gaseous Hf(NiPr2)(OMe)3, name: (diisopropylamido)trimethoxohafnium
functional: ωB97X-D3(BJ)
maximum O–Hf–O valence angle: 110 deg